Calculated properties

1. F4 In2 Zn1 [I4/mmm]: r²SCAN shifted to the HSE06 gap direct-transition absorption onset at α = 1 × 10⁴ cm⁻¹ 3.53 eV, theoretical absorption threshold measured from the band-gap energy 0.12 eV, direct-transition absorption onset at α = 10 × 10⁴ cm⁻¹ 3.64 eV, coefficient of direct absorption for 589 nm light 0.00 per μm, photovoltaic efficiency limit of a 0.5 μm film from direct optical transitions 1.1 %
2. Bi1 Se5 Y6 [C2/m]: r²SCAN+rVV10 theoretical electronic band gap 0.00 eV
3. Fe1 K1 O3 Rb1 [P1̄]: r²SCAN+U V/N 16.2 Å³ per atom
4. La3Rh8Pt [R-3m]: r²SCAN heat of formation -0.63 eV atom⁻¹